Simulation summary

r2SCAN + spin-orbit coupling run on Tl₂Cd₂TeO₆ (space group No. 12) finished: VB spin splitting = 0.00 meV, linear spin-splitting coefficient for holes = 0.00 eV Å, spin-orbit-induced spin splitting in the conduction band = 0.00 meV, coefficient α of the linear-in-k spin splitting in the conduction band = 0.00 eV Å
r2SCAN + spin-orbit coupling run on RaGa₂O₄ (space group No. 182) finished: VB spin splitting = 5 meV, linear spin-splitting coefficient for holes = 0.09 eV Å, spin-orbit-induced spin splitting in the conduction band = 0.00 meV
r2SCAN + spin-orbit coupling run on β-LiAsSe₂ finished: VB spin splitting = 25 meV, spin-orbit-induced spin splitting in the conduction band = 20 meV
r2SCAN + spin-orbit coupling run on LaAuOS (space group No. 4) finished: VB spin splitting = 0.00 meV, linear spin-splitting coefficient for holes = 0.08 eV Å, spin-orbit-induced spin splitting in the conduction band = 52 meV, coefficient α of the linear-in-k spin splitting in the conduction band = 0.42 eV Å
r2SCAN + spin-orbit coupling run on RbInP₂O₇ (space group No. 14) finished: VB spin splitting = 0.00 meV, linear spin-splitting coefficient for holes = 0.00 eV Å, spin-orbit-induced spin splitting in the conduction band = 0.00 meV, coefficient α of the linear-in-k spin splitting in the conduction band = 0.00 eV Å
r2SCAN + spin-orbit coupling run on δ-Y2S3 (space group P21/m) finished: VB spin splitting = 0.00 meV, linear spin-splitting coefficient for holes = 0.00 eV Å, spin-orbit-induced spin splitting in the conduction band = 0.00 meV, coefficient α of the linear-in-k spin splitting in the conduction band = 0.00 eV Å
r2SCAN + spin-orbit coupling run on C₁₅H₁₀Cl₂O₂ (space group No. 2) finished: VB spin splitting = 0.00 meV, linear spin-splitting coefficient for holes = 0.00 eV Å, spin-orbit-induced spin splitting in the conduction band = 0.00 meV, coefficient α of the linear-in-k spin splitting in the conduction band = 0.00 eV Å
r2SCAN + spin-orbit coupling run on C₃₀H₃₈S₁₂ (space group No. 2) finished: VB spin splitting = 0.00 meV, linear spin-splitting coefficient for holes = 0.00 eV Å, spin-orbit-induced spin splitting in the conduction band = 0.00 meV, coefficient α of the linear-in-k spin splitting in the conduction band = 0.00 eV Å